Calculated properties

Formula	Symmetry	Method	Elastic stiffness constant C33 [GPa]	Elastic stiffness constant C44 [GPa]	ν_VRH	Longitudinal wave velocity of the polycrystalline aggregate [km/s]	Transverse acoustic velocity v_T in polycrystalline form [km/s]	Debye characteristic temperature from elastic data [K]
TiNbAl6	P4/mmm	HSE06	265.3	111.3	0.167	8.188	5.178	677.3